r2SCAN gives orthorhombic Pd2Ti4La (#59) (remark: the magnetic order is undecided) a maximum local magnetic moment of 0.19 Bohr magnetons, a saturation magnetic polarisation Js of 0.02 T, an absolute DOS spin polarization at EF of 3 % and a lowest energy among non-FM spin configurations, referenced to FM of 0.0 meV per magnetic atom.